Fe₅Sn (space group Cmmm) by DFT-PBEsol → cell volume per atom 12.4 Å³/atom